Simulation summary

cubic Co1 Ge1 Si1 (F-43m) was studied in HSEsol, where its V/N equals 13 Å³ per atom.